Simulation summary

| crystal | space group | method | result |
|---|---|---|---|
| orthorhombic NaSm(CO₃)₂ | Pmc2₁, #26 | PBE0 | crystallographic density D_x 4.31 g/cc; energy relative to competing phases -6 meV per atom |
| CsHfF5 | Cmm2 | PBE0 | ΔE_f -3.67 eV/atom |
| high-temperature clinopyroxene LiCrSi₂O₆ | - | r²SCAN+rVV10 | net magnetic moment μ 0.00 μB/atom |
| trigonal FeOsO₄ | P312, #149 | r²SCAN+U | net magnetic moment μ 0.67 μB/atom |